crystal	case	method	remark	lasting energy change (of the relaxed slab and whatever left it, at rest, over the untouched slab and the free projectile) [eV]
initially clean Si(100)-p(2×2) buckled-dimer surface with F at a coverage of 13.5 × 10¹⁴ cm⁻²	one impact of a neutral 25 eV Ar atom, incident along the normal, on a line that passes 1.99 Å from F 0.9 Å above the top and 1.23 Å from F 0.2 Å below the top, slab at 0 K	RPBE on r2SCAN geometries	not checked against measurements; one trajectory, not a mean	4.16